| compound | symmetry | method | remark | top optical phonon [cm⁻¹] |
|---|---|---|---|---|
| Al5InSb6 | P31m, #157 | PBEsol | without LO-TO splitting | 313 |